Computed values

## InZnSr (#62)
r2SCAN meta-GGA results
formation energy per atom: -0.45 eV/atom

## Rh6La4O19 (#197)
r2SCAN meta-GGA results
formation energy per atom: -1.91 eV/atom

## In4CuPd (#123)
r2SCAN meta-GGA results
formation energy per atom: -0.28 eV/atom

## Ra4NaB3N6 (#229)
r2SCAN meta-GGA results
formation energy per atom: -1.06 eV/atom

## Ga4PtRh3La2 (#115)
r2SCAN meta-GGA results
formation energy per atom: -0.92 eV/atom

## ordered Cs0.75Rb0.25O2 (#121)
r²SCAN+rVV10 results
formation energy per atom: -0.95 eV/atom

## CaAl2S4 (calcium thioaluminate) (#66)
r2SCAN meta-GGA results
formation energy per atom: -1.62 eV/atom

## InCuO3 (#160)
r2SCAN meta-GGA results
formation energy per atom: -1.15 eV/atom

## Al4Ga3Nb2 (#12)
r2SCAN meta-GGA results
formation energy per atom: -0.31 eV/atom

## Pd8SiTe2 (#12)
r2SCAN meta-GGA results
formation energy per atom: -0.37 eV/atom

## Ni9HfSc2 (#194)
r2SCAN meta-GGA results
formation energy per atom: -0.40 eV/atom

## Hf4LaSe8 (#166)
r²SCAN+rVV10 results
formation energy per atom: -1.64 eV/atom